Computed values

crystal, symmetry, case, theory, electron affinity [eV]
KBr3, R-3m, "(11-20) surface, 10.6 Å film", DFT-PBEsol, 4.25
TaGaO4, #33, "(0 1 0) surface, 9.3 Å film", DFT-r2SCAN, 4.53